Calculations on HZO (HfZrO4) (I4_1/a, No. 88) with MN15 (remark: doubtful: it includes the strain energy of another functional's geometry) yield an energy of mixing from HfO2 and ZrO2 in the P42/nmc structure of 0.825 meV/atom.